{"formula": "InLiO2", "sg": "P63/mmc", "case": "on the lattice of YLiO2", "xc": "DFT-PBEsol", "electron band mass [m₀]": 0.30}
{"formula": "XeF2", "sg": "I4/mmm", "case": "+1.5% uniaxial strain along [001], other dimensions held", "xc": "r2SCAN+rVV10", "electron band mass [m₀]": 1.71}
{"formula": "LiAuBr2", "sg": "R-3m", "xc": "DFT-PBEsol", "electron band mass [m₀]": 0.40}
{"formula": "AlGaSSe2", "sg": "P1", "xc": "SG4", "electron band mass [m₀]": 0.43}
{"formula": "ZrTi3O8", "sg": "Pm", "case": "-2.4% uniaxial strain along [010]", "xc": "DFT-PBEsol", "electron band mass [m₀]": 3.80}
{"formula": "β-PbO", "sg": "Pbcm", "case": "at 1 GPa", "xc": "r2SCAN+rVV10", "electron band mass [m₀]": 0.31}
{"formula": "B5P2AsSb2", "sg": "P1", "case": "P1 order with 56% unlike pairs", "xc": "AM05", "electron band mass [m₀]": 0.29}
{"formula": "GaAl3BN5", "sg": "Cm", "xc": "DFT-PBEsol", "electron band mass [m₀]": 0.39}
{"formula": "C2H2Cl4", "sg": "P21/c", "xc": "DFT-r2SCAN", "remark": "doubtful", "electron band mass [m₀]": 6.41}
{"formula": "BaSr3SeTe3", "sg": "Amm2", "case": "+2% biaxial strain in the (010) plane, other dimensions held", "xc": "DFT-PBEsol", "remark": "doubtful", "electron band mass [m₀]": 0.37}
{"formula": "MgNa2SnSe4", "sg": "I-4", "case": "on the lattice of MgAg2SnSe4", "xc": "DFT-r2SCAN", "electron band mass [m₀]": 0.33}
{"formula": "In2Si2O7", "sg": "P21/m", "case": "+1.5% uniaxial strain along [100], other dimensions held", "xc": "DFT-r2SCAN", "electron band mass [m₀]": 0.34}
{"formula": "BaScAgSe3", "sg": "P21/m", "case": "+1.6% biaxial strain in the (001) plane, other dimensions held", "xc": "DFT-PBEsol", "electron band mass [m₀]": 0.52}
{"formula": "GaAlBAs3", "sg": "Cm", "xc": "DFT-HSE06", "remark": "doubtful", "electron band mass [m₀]": 0.33}
{"formula": "NaScTe2", "sg": "R-3m", "xc": "HSE12", "electron band mass [m₀]": 0.52}
{"formula": "SeO3", "sg": "Cmcm", "xc": "DFT (LDA)", "remark": "doubtful: it relaxed to a cell whose proportions differ from the given one's by over 8%", "electron band mass [m₀]": 0.56}